Computed values

Ba2IrZnO6 [Fm-3m], at 6 GPa
functional: DFT-HSE06
remark: not the ground state
lattice constant a: 7.981 Å
density: 8.209 g/cm³
mean distance to the nearest neighbour: 2.110 Å
shortest distance from Ir to its first shell of neighbours: 1.910 Å
longest distance from Ir to its first shell of neighbours: 1.910 Å
change in volume: -3.883 %